DFT results

According to DFT (LDA), HfO2:Sr (3.12 cat%) in the monoclinic P21/c phase with compensating V_O on 1.56% of sites (epitaxially strained to the (001) plane of the polar phase at -3% biaxial strain, in its own lowest-energy orientation, single Hf31SrO63 SQS) (remark: not checked against measurements) has an energy relative to the polar orthorhombic Pca2_1 film of -24.3 meV per formula unit. At the DFT (r2SCAN) level, Mn_{i} diffusion in beta-Ga2O3 (C2/m, no. 12) (path: the lowest for long-range travel along one line, charge +3) (remark: a rival form or path lies close; the supercell may bias an open shell's anisotropy; not checked against measurements) shows a lowest principal value of the elastic dipole difference, saddle point minus orientation-averaged ground state (positive = expansive) of -4.7 eV, a middle eigenvalue of ΔP = P_saddle − ⟨P_ground state⟩, with ⟨ ⟩ the average over orientations (positive for lattice expansion) of -2.1 eV and a largest principal value of the saddle-point elastic dipole tensor relative to the orientationally averaged ground-state dipole tensor (positive for lattice expansion) of 2.8 eV. According to DFT-PBEsol, the La-Au compound LaAu (Pnma, no. 62) (r2SCAN-relaxed structure, b < c < a) has a product of bulk resistivity and electron mean free path for current along a, with constant mean free path of 23.9 ×10⁻¹⁶ Ω m², a b-axis ρ₀λ figure of merit in the constant-mean-free-path approximation of 27.7 ×10⁻¹⁶ Ω m², a product of bulk resistivity and electron mean free path for current along c, with constant mean free path of 22.1 ×10⁻¹⁶ Ω m² and a resistivity × mean free path (constant MFP, based on direction-averaged conductivity) of 24.4 ×10⁻¹⁶ Ω m². At the optB88-vdW//rev-vdW-DF2 level, the reaction C2H2* → 2 CH* on Si-terminated C54-TiSi2(111) (remark: not checked against measurements) shows a reaction energy for separately adsorbed reactants and products of 0.25 eV. According to DFT (r2SCAN), Ga-doped tetragonal (P42/nmc) Hf0.5Zr0.5O2 with Ga on 12.5% of cation sites and compensating vacancies on 3.12% of O sites (epitaxially strained to the (001) plane of the polar phase at 0% biaxial strain, in its own lowest-energy orientation, single Hf14Zr14Ga4O62 SQS) (remark: the same calculation in r2SCAN+rVV10 missed its lab check; the tetragonal cell is distorted, and is tetragonal only on average) has a mean static dielectric constant at fixed strain of 26.4, a clamped out-of-plane static dielectric constant with the c axis lying in the film plane of 28.3, a minimum principal value of the static relative permittivity tensor at fixed strain of 19.9, an intermediate principal static dielectric constant (strain-clamped) of 27.8 and a greatest principal value of the static relative permittivity tensor at zero strain change of 31.4. At the ωB97X-D3(BJ) level, gaseous GaCl2(NMe3)⁻ (singlet, anion of: dichloro(trimethylamine)gallium) shows a Hirshfeld partial charge on gallium of -0.04 e, a charge on each chlorine atom by Hirshfeld partitioning of -0.46 e and a Hirshfeld charge on the trimethylamine ligand of -0.04 e. At the ωB97M-V/SMD//B3LYP-D4 with no outer waters level, the reaction [Zr(OH)2(H2O)6]²⁺ + NH3 ⇌ [Zr(NH3)(OH)2(H2O)5]²⁺ + H2O in aqueous solution (remark: not checked against measurements, and ωB97M-V/SMD's mean absolute error on binding constants is 8.1 log units) shows a log Keq at 25 °C of 2.8 and a ΔrG° at 25 °C of -15.9 kJ/mol. According to r²SCAN+rVV10, the ligand transfer F* + BCl3 → Cl* + BFCl2, which hands Cl to a top Hf atom (originally bonded to 5 F and 3 O; already with 1 Cl in place of as many F) on m-HfO2(-111) fluorinated to 18.3 F per nm² (1.31 nm² supercell) (remark: this method missed its lab check on barriers; a lower path may exist; a surface atom is also pulled from its site; the starting surface has a lower form; the surface is metastable, as it has a lower form) has a ΔE‡ relative to the adsorbed state of 1.01 eV, a ΔETS (relative to the separated reactants) of 0.58 eV, a barrier for the reverse step, starting from the adsorbed products of 0.87 eV and an overall barrier including desorption (largest rise from any state to a later one) of 1.01 eV. At the PBE0-D3(BJ) on r²SCAN+rVV10 geometries level, the reaction Si-O + H2S → Si-SH + H-O of one molecule with one Si-O bond in organosilica glass (SiCOH) with Si:CH3 = 3:2 (model composition Si27C18O45H54) (at one 1.64 Å bond selected for a low product energy, attacked Si coordinated by 3 O and 1 C, leaving O by 2 Si, Si–O–Si angle 134°) (remark: barely checked against measurements; the glass is a bond-switching model; probably about 0.2 eV too low, to judge by coupled cluster on molecules) shows an activation energy Ea from the lowest-energy pre-reaction state at the bond of 2.02 eV. According to LAK on r²SCAN geometries, an In atom (bonded to 5 O; 3.82 Å from the defect) at interstitial H (charge -1; as a hydroxyl; nearest metals Zn at 2.2 Å, Ga at 2.4 Å, Ga at 2.6 Å, In at 2.7 Å and Ga at 3.1 Å) in InGaZnO4 in the amorphous state (remark: such values missed their lab check, which had only other elements; a learned potential made the glass; the structure isn't a minimum in HSE06; metals trap two of the electrons, and in HSE06 such forms are almost never as stable as charge +1; includes a lasting rearrangement of the glass) has a C_Q(¹¹⁵In) of -61 MHz. At the RPBE on r²SCAN geometries level, S on Nb's site at the coherent twin boundary on (112) in Nb (Im-3m) (after sliding sideways from the ideal structure) (remark: not checked against measurements; a lower structure may be missing) shows a segregation energy at the site closest to the fault plane (negative = bound) of -0.210 eV and a ΔE_seg (most favorable site near the fault, negative = segregation favored) of -0.325 eV. At the ωB97M-V//ωB97X-D3(BJ) level, the gas-phase dissociation BMe2Et⁺ → BMeEt + CH3⁺ (remark: not checked against measurements) shows a fragmentation energy at 0 K of 4.90 eV. At the ωB97M-V//ωB97X-D3(BJ) level, the gas-phase dissociative electron attachment e⁻ + Ru(NMe2)2 → Ru(NMe2)⁻ + NMe2 (remark: not checked against measurements; spin-contaminated) shows a thermochemical threshold at 0 K of 2.10 eV. According to CCSD(T)//ωB97X-D3(BJ), the gas-phase dissociative electron attachment e⁻ + SbO2Cl → SbOCl + O⁻ (remark: not checked against measurements) has a thermochemical threshold at 0 K of 0.90 eV. According to HSE06 + transition-state theory with a kT/h prefactor, a Si dangling bond (backed by two Si and one O) near the interface of Al2O3 on Si(001) (0.6 Å into the Si from interface 1, the upper (001) face of Si against Al2O3, total charge 0, reaction: Si-H → bare Si + H in a nearby bond) (remark: one path at one site in one model; this method missed its lab check) has a log10 of the ZPE-corrected forward rate constant in s⁻¹ at 125 °C of -23.2, a log10 of the ZPE-corrected forward rate constant in s⁻¹ at 400 °C of -8.2, a log10 of the backward rate constant in s⁻¹, including ZPE correction, at 125 °C of 3.8 and a log10 of the backward rate constant in s⁻¹, including ZPE correction, at 400 °C of 7.8. According to PBEsol on r²SCAN geometries, Ru migration by the vacancy mechanism in ZrB2 (P6/mmm) (on Zr's site, paired with a vacancy of Zr) (remark: not checked against measurements; an upper bound; activation energies built on it missed their lab check) has a barrier to migration parallel to the (001) plane of 5.31 eV, an upper limit on the migration energy for diffusion in all three dimensions of 7.98 eV and a peak energy of the highest impurity–vacancy exchange step, measured from the most strongly bound impurity–vacancy pair of 4.27 eV. According to PBE0-D3(BJ) on r²SCAN+rVV10 geometries, one Kr atom in amorphous SiOCN containing 11 atomic percent hydrogen (modeled as Si40O40N18C10H14) (at the bottleneck of one simulation cell, in a ring of 9 Si, 6 N and 3 O atoms, centered 1.64 Å from the nearest atom of the unperturbed glass, shortest contact Kr–H 2.42 Å) (remark: not checked against measurements; the glass is a bond-switching model) has a percolation barrier for permeation through the glass, measured from the free gas of 1.41 eV and a diffusion barrier (highest point on the lowest-barrier path through the glass, relative to the lowest-energy site) of 1.76 eV. At the HSE06+rVV10 on r²SCAN+rVV10 geometries level, one Ir atom on free-standing monolayer 1H-WSe2 with two neighbouring Se vacancies in the upper face (remark: not checked against measurements; from below, a trap on the path costs more to leave) shows a permeation barrier through the sheet from the upper side, relative to the adsorption site where the atom lands of 3.83 eV and an out-of-plane diffusion barrier across the sheet from the bottom side, from the landing site of 0.29 eV. According to DFT (r2SCAN), a vacancy on the Al sublattice (VAl) in aluminum arsenide AlAs (lowest-energy structure taken separately for each charge) (remark: the spin is unsure; not checked against measurements) has a lowest principal value of the elastic dipole tensor for q = -1, EF = E_VBM (positive = expansive) of -5.3 eV, an intermediate principal value of the elastic dipole tensor (positive = expansive) for charge state -1, Fermi level at the VBM of -5.1 eV and a maximum eigenvalue of the elastic dipole tensor Pij for q = -1 and EF = E_VBM (positive = expansive) of -0.1 eV. According to r²SCAN+rVV10, the reaction Ga* + 3 F* + 3 HNMe2(g) → Ga vacancy + Ga(NMe2)3(g) + 3 HF(g) at a top Ga atom (originally bonded to 5 F) on GaF3(01-12) at its fivefold site (2.01 nm² cell) (remark: this method missed its lab check on which materials etch) has a net reaction energy per atom removed of 6.27 eV. According to r²SCAN+rVV10, perovskite SrTiO3 with 2 interstitial H and 1 Sr vacancy in 4 formula units (lowest arrangement found, stress-free, space group Cm) (remark: not checked against measurements) has a computed electronic band gap of 2.52 eV. At the PW6B95-D3(BJ)//ωB97X-D3(BJ) level, the reactant complex of the gas-phase oxidative addition Ru(chd)(CO)2 + Si2H6 → Ru(SiH3)2(chd)(CO)2 (singlet; chd: 1,3-cyclohexadiene) (remark: not checked against measurements) shows a ΔH(298 K) relative to separated reactants of -108.4 kJ/mol. At the B3LYP-D4/C-PCM level, aqueous-phase Si–N bond scission via acidic hydrolysis with H3O⁺ at the Si(NH2)2-NH site of a Si(NH2)2NH(SiH2NH) ring cluster representing silicon nitride (3 additional explicit water molecules, 1 M etchant, associative mechanism) (remark: this method missed its lab check; probably overstates the barrier, as another protonated group would leave first; ωB97M-V's Si-N barriers are far below those from measured etch rates) shows an increase in Gibbs energy at 25 °C across the pair of points setting the barrier in ωB97M-V of 12.9 kJ/mol. According to RPBE on rescaled r²SCAN geometries, a freestanding (100) thin film (t = 1.16 nm) of Ir (Fm-3m, no. 225) (6-atomic-layer slab, ordered O adsorption on the top side at a coverage of 6.7 × 10¹⁴ atoms/cm², conduction along [011] at 300 K) (remark: not checked against measurements) has a Sharvin conductance per unit width of 18.5 G₀/nm, a ballistic conductance per unit cross-sectional area of 1.23 ×10¹⁵ S/m², an area-normalized ballistic conductance relative to bulk of 0.616, a CRTA conductivity divided by the bulk value at identical τ of 0.392 and a ballistic conductance normalized to the clean-film value in the same crystallographic direction of 0.731.